Calculations on a neutral missing C atom (site 2 of 2) in orthorhombic Si₂CGe (Pmc2₁) (32-atom cell) with GFN1-xTB (tight binding) yield a density of electronic states g(E) within roughly 0.4 eV on either side of the Fermi level of 0.183 states/eV per atom. Calculations on a tetragonal Pd₃Pt₄Ir(100) slab (I4/mmm) (3.9 Å film) with DFT-LDA (remark: doubtful) yield a density of electronic states g(E) within roughly 0.2 eV on either side of the Fermi level of 1.747 states/eV per atom. With HSE, we obtain for a 2D sheet of WTe₂ an E_vac − E_CBM of 3.5 eV. With r²SCAN+D3(BJ), we obtain for a neutral Cu interstitial in Zr2TiS6 (P-3m1) (36-atom cell, from the pure elements) a defect formation energy of 0.1 eV. With HSE, we obtain for orthorhombic CdAlMo₈Ge₂C₄ (Imm2) a density of electronic states g(E) within roughly 0.4 eV on either side of the Fermi level of 0.403 states/eV per atom. With HSE, we obtain for a slab model of the (110) surface of Sn₂Ca₂AsP (about 12 Å thick, with Y for the outermost Ca) (remark: doubtful) a density of electronic states g(E) within roughly 0.2 eV on either side of the Fermi level of 0.147 states/eV per atom. Calculations on cubic Ir₄Cu₃CaO₁₂ (Im3̄) with HSE yield a density of electronic states g(E) within roughly 0.4 eV on either side of the Fermi level of 0.330 states/eV per atom. With r²SCAN, we obtain for a tetragonal InNbZr₂(110) slab (P4/mmm) (7.5 Å film) an average nearest-neighbor distance of 2.936 Å, a separation of the film's two opposite outermost atomic planes of 5.260 Å and a minimum interatomic distance of 2.821 Å. Calculations on Au incorporated on the Ge sublattice in beta-MoGe₂ (I4/mmm) (1 in 18) with r²SCAN+rVV10 yield an energy of substitution of 1.9 eV. With GGA-PBEsol, we obtain for a neutral In-on-Al antisite (site 1 of 3) in InAl3N4 (P21) (32-atom cell, from the pure elements) a defect formation energy of 3.1 eV. Calculations on monoclinic Au₂In₃Sb₂P₃ (Cm) with GGA-PBEsol (remark: doubtful: the cell and its end members may not have kept one structure) yield an enthalpy of mixing ΔH_mix from the C2/m end members In₃Au₂Sb₅ and In₃Au₂P₅ of 13.24 meV/atom. Calculations on trigonal Co₅Rh₃Ru₄ (P3m1) with DFT-LDA yield a density of electronic states g(E) within roughly 0.4 eV on either side of the Fermi level of 1.295 states/eV per atom, a spin polarization around the Fermi energy of -0.58 % and a largest local spin magnetic moment μ_spin of 1.621 Bohr magnetons. Calculations on the (0001) surface of Mg3YZn3 (P63/m) (6.8 Å film) with N12-SX yield a density of electronic states g(E) within roughly 0.2 eV on either side of the Fermi level of 0.424 states/eV per atom. Calculations on a monoclinic NiRu₄Si₅(100) slab (C2/m) (5.9 Å film) with r²SCAN yield an average nearest-neighbor distance of 2.356 Å, a separation of the film's two opposite outermost atomic planes of 4.500 Å and a minimum interatomic distance of 2.270 Å. With HSE, we obtain for the (100) surface of Ta2NbO6 (P42/mnm) (9.9 Å film) an E_vac − E_CBM of 4.6 eV. With v2-sregTM, we obtain for a neutral Ni self-interstitial in hexagonal Cu₄NiCa (P6̄m2) (36-atom cell) a density of electronic states g(E) within roughly 0.4 eV on either side of the Fermi level of 0.403 states/eV per atom.